Relaxed structures from a DFT study of Ni at the Σ7 (0001) twist grain boundary in hcp Ru

They can include metastable forms and reference structures, such as a clean host or a free molecule. Learned potentials proposed many of the starting structures, and made any amorphous part.

A slab (NiRu251), relaxed in r2SCAN with the first 42 atoms held:
252
Lattice="12.3917 0 0 -6.1959 10.7316 0 0 0 36.44" pbc="T T F"
Ru -0.404 1.616 17.037
Ru 4.999 2.562 17.022
Ru 7.678 3.186 17.038
Ru 5.791 5.193 17.037
Ru -1.197 6.139 17.022
Ru 1.482 6.764 17.038
Ru -0.404 8.771 17.037
Ru 4.999 9.717 17.022
Ru -4.714 10.341 17.038
Ru 4.094 0.047 17.108
Ru 6.776 0.592 17.065
Ru 9.41 1.075 17.054
Ru 2.312 2.092 17.068
Ru 10.29 3.625 17.108
Ru 0.58 4.17 17.065
Ru 3.214 4.652 17.054
Ru 8.508 5.67 17.068
Ru 4.094 7.202 17.108
Ru 6.776 7.747 17.065
Ru -2.982 8.229 17.054
Ru 2.312 9.247 17.068
Ru 2.089 3.521 19.33
Ru 8.285 7.098 19.33
Ru 2.089 10.676 19.33
Ru 5.636 0.456 19.384
Ru 2.968 0.955 19.371
Ru 0.403 1.478 19.4
Ru 10.098 1.994 19.373
Ru 7.394 2.418 19.402
Ru 4.719 3.048 19.416
Ru -0.56 4.034 19.384
Ru 9.164 4.532 19.371
Ru 6.599 5.055 19.4
Ru 3.901 5.571 19.373
Ru 1.198 5.995 19.402
Ru -1.477 6.625 19.416
Ru 5.636 7.611 19.384
Ru 2.968 8.11 19.371
Ru 0.403 8.633 19.4
Ru -2.294 9.148 19.373
Ru -4.998 9.573 19.402
Ru 4.719 10.202 19.416
Ru 8.225 0.061 6.5
Ru 10.879 0.571 6.504
Ru 1.144 1.085 6.503
Ru 3.799 1.596 6.502
Ru 6.457 2.104 6.504
Ru 9.109 2.615 6.502
Ru -0.624 3.126 6.502
Ru 2.029 3.638 6.5
Ru 4.684 4.148 6.504
Ru 7.34 4.662 6.503
Ru -2.397 5.173 6.502
Ru 0.261 5.681 6.504
Ru 2.913 6.192 6.502
Ru 5.572 6.703 6.502
Ru -4.167 7.215 6.5
Ru -1.512 7.725 6.504
Ru 1.144 8.239 6.503
Ru 3.799 8.75 6.502
Ru 6.457 9.258 6.504
Ru -3.283 9.769 6.502
Ru -0.624 10.281 6.502
Ru 4.096 0.062 8.549
Ru 6.75 0.573 8.547
Ru 9.407 1.085 8.546
Ru -0.33 1.595 8.545
Ru 2.326 2.106 8.547
Ru 4.98 2.617 8.544
Ru 7.636 3.128 8.545
Ru -2.1 3.639 8.549
Ru 0.554 4.15 8.547
Ru 3.211 4.662 8.546
Ru 5.866 5.172 8.545
Ru 8.522 5.683 8.547
Ru -1.215 6.194 8.544
Ru 1.441 6.705 8.545
Ru 4.096 7.216 8.549
Ru 6.75 7.728 8.547
Ru -2.985 8.239 8.546
Ru -0.33 8.749 8.545
Ru 2.326 9.26 8.547
Ru 4.981 9.772 8.544
Ru -4.755 10.283 8.545
Ru 8.225 0.062 10.673
Ru 10.88 0.574 10.686
Ru 1.145 1.083 10.684
Ru 3.799 1.594 10.679
Ru 6.455 2.105 10.685
Ru 9.112 2.617 10.68
Ru -0.626 3.129 10.679
Ru 2.03 3.639 10.673
Ru 4.685 4.151 10.686
Ru 7.341 4.661 10.684
Ru -2.397 5.171 10.679
Ru 0.259 5.682 10.685
Ru 2.916 6.194 10.68
Ru 5.569 6.706 10.679
Ru -4.166 7.216 10.673
Ru -1.511 7.728 10.686
Ru 1.145 8.238 10.684
Ru 3.799 8.748 10.679
Ru 6.455 9.259 10.685
Ru -3.28 9.771 10.68
Ru -0.627 10.283 10.679
Ru 4.097 0.061 12.846
Ru 6.753 0.574 12.835
Ru 9.404 1.085 12.837
Ru -0.337 1.596 12.832
Ru 2.327 2.106 12.836
Ru 4.985 2.613 12.83
Ru 7.638 3.137 12.832
Ru -2.099 3.638 12.846
Ru 0.557 4.151 12.835
Ru 3.208 4.662 12.837
Ru 5.859 5.173 12.832
Ru 8.523 5.683 12.836
Ru -1.211 6.19 12.83
Ru 1.442 6.714 12.832
Ru 4.097 7.216 12.846
Ru 6.753 7.728 12.835
Ru -2.988 8.239 12.837
Ru -0.337 8.751 12.832
Ru 2.327 9.26 12.836
Ru 4.985 9.767 12.83
Ru -4.754 10.291 12.832
Ru 8.224 0.058 14.925
Ru 2.028 3.635 14.925
Ru 8.224 7.212 14.925
Ru 10.87 0.561 14.966
Ru 1.134 1.103 14.961
Ru 3.793 1.587 14.961
Ru 6.476 2.105 14.961
Ru 9.116 2.617 14.969
Ru -0.622 3.14 14.962
Ru 4.674 4.138 14.966
Ru 7.33 4.68 14.961
Ru -2.403 5.164 14.961
Ru 0.28 5.683 14.961
Ru 2.92 6.194 14.969
Ru 5.574 6.717 14.962
Ru -1.521 7.715 14.966
Ru 1.134 8.257 14.961
Ru 3.793 8.741 14.961
Ru 6.476 9.26 14.961
Ru -3.276 9.771 14.969
Ru -0.622 10.295 14.961
Ru 1.523 0.431 21.478
Ru 11.258 0.979 21.477
Ru 8.605 1.469 21.477
Ru 5.921 1.979 21.472
Ru 3.271 2.492 21.479
Ru 0.629 3.009 21.468
Ru 10.358 3.516 21.512
Ru 7.72 4.008 21.479
Ru 5.062 4.555 21.477
Ru 2.41 5.046 21.475
Ru -0.274 5.556 21.477
Ru -2.924 6.068 21.476
Ru 6.825 6.586 21.47
Ru 4.163 7.093 21.513
Ru 1.523 7.586 21.476
Ru -1.133 8.133 21.474
Ru -3.787 8.622 21.477
Ru 5.921 9.134 21.472
Ru 3.271 9.646 21.478
Ru 0.629 10.163 21.471
Ru -2.032 10.671 21.513
Ru 5.642 0.445 23.602
Ru 2.988 0.961 23.602
Ru 0.341 1.468 23.606
Ru 10.07 1.983 23.605
Ru 7.412 2.486 23.606
Ru 4.756 3.011 23.608
Ru 2.103 3.517 23.599
Ru -0.554 4.023 23.601
Ru 9.184 4.538 23.609
Ru 6.537 5.046 23.606
Ru 3.874 5.56 23.604
Ru 1.216 6.063 23.605
Ru -1.44 6.588 23.607
Ru -4.093 7.094 23.592
Ru 5.643 7.601 23.602
Ru 2.989 8.116 23.602
Ru 0.34 8.623 23.614
Ru -2.322 9.137 23.604
Ru -4.981 9.641 23.607
Ru 4.756 10.164 23.608
Ru 2.103 10.671 23.593
Ru -0.258 5.56 25.749
Ru 1.512 0.453 25.756
Ru 11.249 0.96 25.758
Ru 8.595 1.472 25.76
Ru 5.938 1.982 25.752
Ru 3.281 2.494 25.761
Ru 0.625 3.004 25.758
Ru -2.028 3.512 25.765
Ru 7.708 4.028 25.757
Ru 5.05 4.539 25.754
Ru 2.4 5.05 25.759
Ru -2.915 6.075 25.759
Ru 6.825 6.582 25.759
Ru 4.167 7.094 25.77
Ru 1.515 7.603 25.754
Ru -1.147 8.116 25.753
Ru -3.799 8.624 25.764
Ru 5.938 9.136 25.755
Ru 3.28 9.648 25.761
Ru 0.628 10.161 25.761
Ru -2.028 10.669 25.766
Ru 5.645 0.451 27.892
Ru 2.993 0.959 27.891
Ru 0.333 1.47 27.897
Ru 10.071 1.978 27.896
Ru 7.413 2.494 27.893
Ru 4.759 3.004 27.894
Ru 2.101 3.516 27.884
Ru -0.549 4.049 27.869
Ru 9.185 4.54 27.886
Ru 6.523 5.047 27.893
Ru 3.876 5.562 27.896
Ru 1.197 6.063 27.87
Ru -1.419 6.569 27.873
Ru -4.095 7.094 27.894
Ru 5.655 7.602 27.893
Ru 2.989 8.117 27.895
Ru 0.334 8.625 27.888
Ru -2.326 9.137 27.896
Ru -4.981 9.657 27.894
Ru 4.753 10.151 27.895
Ru 2.103 10.677 27.89
Ru 1.512 0.472 29.938
Ru 11.256 0.958 29.935
Ru 8.606 1.492 29.938
Ru 5.936 1.984 29.936
Ru 3.284 2.497 29.936
Ru 0.612 3.009 29.927
Ru -2.019 3.518 29.928
Ru 7.713 4.025 29.935
Ru 5.034 4.543 29.936
Ru 2.393 5.061 29.927
Ni -0.258 5.56 29.905
Ru -2.904 6.08 29.927
Ru 6.842 6.574 29.939
Ru 4.169 7.101 29.939
Ru 1.518 7.59 29.926
Ru -1.147 8.109 29.926
Ru -3.805 8.628 29.937
Ru 5.937 9.137 29.939
Ru 3.266 9.634 29.939
Ru 0.621 10.157 29.937
Ru -2.021 10.653 29.939

A slab (NiRu251, net moment 1.2 μB), relaxed in r2SCAN with the first 42 atoms held:
252
Lattice="12.3917 0 0 -6.1959 10.7316 0 0 0 36.44" pbc="T T F"
Ru -0.404 1.616 17.037
Ru 4.999 2.562 17.022
Ru 7.678 3.186 17.038
Ru 5.791 5.193 17.037
Ru -1.197 6.139 17.022
Ru 1.482 6.764 17.038
Ru -0.404 8.771 17.037
Ru 4.999 9.717 17.022
Ru -4.714 10.341 17.038
Ru 4.094 0.047 17.108
Ru 6.776 0.592 17.065
Ru 9.41 1.075 17.054
Ru 2.312 2.092 17.068
Ru 10.29 3.625 17.108
Ru 0.58 4.17 17.065
Ru 3.214 4.652 17.054
Ru 8.508 5.67 17.068
Ru 4.094 7.202 17.108
Ru 6.776 7.747 17.065
Ru -2.982 8.229 17.054
Ru 2.312 9.247 17.068
Ru 2.089 3.521 19.33
Ru 8.285 7.098 19.33
Ru 2.089 10.676 19.33
Ru 5.636 0.456 19.384
Ru 2.968 0.955 19.371
Ru 0.403 1.478 19.4
Ru 10.098 1.994 19.373
Ru 7.394 2.418 19.402
Ru 4.719 3.048 19.416
Ru -0.56 4.034 19.384
Ru 9.164 4.532 19.371
Ru 6.599 5.055 19.4
Ru 3.901 5.571 19.373
Ru 1.198 5.995 19.402
Ru -1.477 6.625 19.416
Ru 5.636 7.611 19.384
Ru 2.968 8.11 19.371
Ru 0.403 8.633 19.4
Ru -2.294 9.148 19.373
Ru -4.998 9.573 19.402
Ru 4.719 10.202 19.416
Ru 8.225 0.061 6.5
Ru 10.879 0.571 6.503
Ru 1.145 1.085 6.503
Ru 3.799 1.596 6.502
Ru 6.457 2.104 6.503
Ru 9.109 2.615 6.502
Ru -0.624 3.126 6.502
Ru 2.029 3.638 6.5
Ru 4.684 4.148 6.503
Ru 7.34 4.662 6.503
Ru -2.397 5.173 6.502
Ru 0.261 5.681 6.503
Ru 2.913 6.192 6.502
Ru 5.572 6.703 6.502
Ru -4.167 7.215 6.5
Ru -1.512 7.725 6.503
Ru 1.144 8.239 6.503
Ru 3.799 8.75 6.502
Ru 6.457 9.258 6.503
Ru -3.283 9.769 6.502
Ru -0.624 10.281 6.502
Ru 4.096 0.061 8.549
Ru 6.75 0.573 8.547
Ru 9.407 1.085 8.546
Ru -0.33 1.595 8.545
Ru 2.326 2.106 8.547
Ru 4.981 2.617 8.544
Ru 7.637 3.128 8.545
Ru -2.1 3.639 8.549
Ru 0.554 4.15 8.547
Ru 3.211 4.662 8.546
Ru 5.866 5.172 8.545
Ru 8.522 5.683 8.547
Ru -1.215 6.194 8.544
Ru 1.441 6.705 8.545
Ru 4.096 7.216 8.549
Ru 6.75 7.727 8.547
Ru -2.985 8.239 8.546
Ru -0.33 8.749 8.545
Ru 2.326 9.26 8.547
Ru 4.981 9.772 8.544
Ru -4.755 10.283 8.545
Ru 8.226 0.062 10.673
Ru 10.881 0.574 10.686
Ru 1.145 1.083 10.684
Ru 3.799 1.594 10.679
Ru 6.455 2.105 10.685
Ru 9.112 2.616 10.68
Ru -0.626 3.129 10.679
Ru 2.03 3.639 10.673
Ru 4.685 4.151 10.686
Ru 7.341 4.66 10.684
Ru -2.397 5.171 10.679
Ru 0.259 5.682 10.685
Ru 2.916 6.194 10.68
Ru 5.569 6.706 10.679
Ru -4.166 7.216 10.673
Ru -1.511 7.728 10.686
Ru 1.145 8.238 10.684
Ru 3.799 8.748 10.679
Ru 6.455 9.259 10.685
Ru -3.28 9.771 10.68
Ru -0.627 10.283 10.679
Ru 4.097 0.061 12.846
Ru 6.753 0.574 12.834
Ru 9.404 1.085 12.837
Ru -0.337 1.596 12.832
Ru 2.327 2.106 12.836
Ru 4.985 2.613 12.83
Ru 7.638 3.137 12.832
Ru -2.099 3.638 12.846
Ru 0.557 4.151 12.834
Ru 3.208 4.662 12.837
Ru 5.859 5.173 12.832
Ru 8.523 5.683 12.836
Ru -1.211 6.19 12.83
Ru 1.442 6.714 12.832
Ru 4.097 7.215 12.846
Ru 6.753 7.728 12.834
Ru -2.988 8.239 12.837
Ru -0.337 8.751 12.832
Ru 2.327 9.26 12.836
Ru 4.985 9.767 12.83
Ru -4.753 10.291 12.832
Ru 8.224 0.058 14.925
Ru 2.028 3.635 14.925
Ru 8.224 7.212 14.926
Ru 10.87 0.561 14.966
Ru 1.135 1.103 14.961
Ru 3.792 1.587 14.961
Ru 6.476 2.105 14.961
Ru 9.116 2.617 14.969
Ru -0.622 3.14 14.962
Ru 4.675 4.138 14.966
Ru 7.33 4.68 14.961
Ru -2.403 5.164 14.961
Ru 0.28 5.682 14.961
Ru 2.92 6.194 14.969
Ru 5.574 6.718 14.962
Ru -1.521 7.715 14.966
Ru 1.134 8.257 14.961
Ru 3.793 8.741 14.961
Ru 6.476 9.26 14.961
Ru -3.276 9.771 14.969
Ru -0.622 10.295 14.961
Ru 1.522 0.431 21.483
Ru 11.259 0.979 21.476
Ru 8.605 1.468 21.476
Ru 5.92 1.98 21.471
Ru 3.271 2.492 21.476
Ru 0.63 3.009 21.468
Ru 10.359 3.517 21.513
Ru 7.719 4.008 21.478
Ru 5.063 4.555 21.483
Ru 2.409 5.045 21.476
Ru -0.275 5.558 21.478
Ru -2.924 6.068 21.477
Ru 6.825 6.586 21.469
Ru 4.163 7.093 21.513
Ru 1.522 7.585 21.477
Ru -1.134 8.133 21.477
Ru -3.787 8.623 21.476
Ru 5.921 9.133 21.472
Ru 3.271 9.647 21.477
Ru 0.63 10.163 21.469
Ru -2.034 10.671 21.513
Ru 5.644 0.447 23.602
Ru 2.991 0.963 23.605
Ru 0.337 1.472 23.609
Ru 10.069 1.982 23.604
Ru 7.409 2.487 23.605
Ru 4.754 3.005 23.611
Ru 2.103 3.516 23.597
Ru -0.554 4.02 23.604
Ru 9.186 4.538 23.601
Ru 6.536 5.045 23.608
Ru 3.871 5.562 23.606
Ru 1.22 6.065 23.609
Ru -1.44 6.587 23.61
Ru -4.094 7.094 23.592
Ru 5.642 7.6 23.6
Ru 2.987 8.116 23.602
Ru 0.34 8.621 23.605
Ru -2.323 9.139 23.603
Ru -4.981 9.641 23.609
Ru 4.757 10.165 23.607
Ru 2.102 10.671 23.592
Ru 3.268 2.506 25.747
Ru 0.644 3.011 25.746
Ru 2.394 5.031 25.747
Ru 1.51 0.449 25.755
Ru 11.245 0.963 25.752
Ru 8.588 1.473 25.762
Ru 5.938 1.98 25.751
Ru -2.028 3.512 25.765
Ru 7.712 4.029 25.756
Ru 5.054 4.538 25.753
Ru -0.258 5.562 25.752
Ru -2.915 6.071 25.759
Ru 6.823 6.583 25.757
Ru 4.163 7.096 25.764
Ru 1.515 7.606 25.754
Ru -1.147 8.119 25.755
Ru -3.799 8.625 25.759
Ru 5.937 9.133 25.753
Ru 3.285 9.651 25.762
Ru 0.628 10.155 25.761
Ru -2.025 10.673 25.765
Ru 5.645 0.451 27.892
Ru 2.982 0.971 27.882
Ru 0.338 1.481 27.884
Ru 10.07 1.981 27.891
Ru 7.398 2.498 27.893
Ru 4.748 3.005 27.885
Ni 2.103 3.516 27.854
Ru -0.54 4.028 27.883
Ru 9.201 4.533 27.89
Ru 6.532 5.05 27.892
Ru 3.869 5.55 27.882
Ru 1.222 6.062 27.885
Ru -1.44 6.584 27.892
Ru -4.093 7.093 27.888
Ru 5.631 7.592 27.891
Ru 2.987 8.116 27.891
Ru 0.337 8.611 27.893
Ru -2.327 9.154 27.89
Ru -4.979 9.645 27.891
Ru 4.77 10.171 27.894
Ru 2.103 10.671 27.891
Ru 1.51 0.442 29.919
Ru 11.256 0.976 29.937
Ru 8.578 1.476 29.935
Ru 5.922 1.983 29.936
Ru 3.266 2.506 29.917
Ru 0.644 3.013 29.918
Ru -2.011 3.506 29.938
Ru 7.722 4.034 29.935
Ru 5.061 4.541 29.919
Ru 2.396 5.031 29.918
Ru -0.265 5.568 29.918
Ru -2.914 6.074 29.936
Ru 6.825 6.583 29.937
Ru 4.15 7.084 29.938
Ru 1.521 7.592 29.937
Ru -1.155 8.124 29.934
Ru -3.8 8.626 29.937
Ru 5.937 9.123 29.934
Ru 3.292 9.662 29.934
Ru 0.634 10.147 29.935
Ru -2.028 10.691 29.938
